Calculated properties

Q: What does DFT (r2SCAN) give for an O vacancy near the interface of amorphous SiO2 on β-Ga2O3(-201) (1.7 Å into the β-Ga2O3 from interface 1, total charge 0, reaction: the O vacancy + H2 → 2 H on its cations) (remark: one path at one site in one model; not checked against measurements)?
A: The energy of the transition state relative to the neutral site alone and H2 in the gas is 2.11 eV and the energy of the final state relative to the neutral site alone and H2 in the gas is 0.16 eV.

Task: estimate the DFT (r2SCAN) result for the Mn-Cl complex formed by replacing two Cu atoms with one Mn and one Cl in cubic copper [Fm-3m, #225] (108-site supercell, pair separation 2.45 Å, lattice-site separation 2.53 Å, 4 common host neighbors) (remark: this method missed its lab check on indium's pairs in Cu and Ag).
Answer: binding energy (positive if they attract) 0.074 eV

Task: estimate the RPBE//rev-vdW-DF2 result for the reaction Al(CH3)2Cl* → Al(CH3)Cl* + CH3* on Al-terminated RuAl(100) precovered with 2.5 acac per nm² (1.61 nm² cell, acac: acetylacetonate) (remark: the saddle has no imaginary mode on a rigid slab; any barrier to entering the layer is left out).
Answer: energy of the transition state relative to the gas-phase reactant 1.03 eV

Task: estimate the DFT (r2SCAN) result for a Ga atom (bonded to 4 O; 3.75 Å from the defect) at an O vacancy holding one H (charge -1; as H on metal; the missing O was bonded to 2 In and 2 Zn; nearest metals In at 1.4 Å, In at 2.3 Å, Zn at 2.4 Å, Zn at 3.1 Å and Zn at 3.1 Å) in a-InGaZnO (In:Ga:Zn = 2:1:3) (remark: not checked against measurements; a learned potential made the glass; it may ionize in a larger cell; metals trap two of the electrons, and in HSE06 such forms are almost never as stable as charge +1; without the cell's charged background, about 0.2 eV higher per unit of positive charge; with the core hole its sign may differ).
Answer: initial-state Ga 1s binding-energy shift (relative to its element's mean in the defect-free film) -0.25 eV and initial-state Ga 1s binding-energy shift (relative to the same atom without the defect) -0.14 eV